HSE06 run on As dangling bond (backed by one Al, one Ga and one In) near the interface of Al₂O₃ on As-terminated In₀.₅Ga₀.₅As(001), 1.0 Å into the In0.5Ga0.5As from interface 2, the lower As-terminated (001) face of In0.5Ga0.5As against Al2O3, total charge 0, reaction: As-H + HCl → As-Cl + H2 (remark: one path at one site in one model; an end point may not be fully relaxed; the path dips below its end; not checked against measurements) finished: E_final − [E(isolated neutral passivated site) + E(HCl, gas)] = 0.95 eV
r2SCAN run on cubic platinum dialuminide (space group Fm3̄m), CaF2 prototype, tensile axis ∥ [211], all other σ_ij = 0 finished: volumetric strain at a tensile strain of 1% = 0.3 %, volumetric strain at a tensile strain of 2.5% = 0.7 %, volumetric strain at a tensile strain of 5% = 1.4 %, volumetric strain at a tensile strain of 6.2% = 1.6 %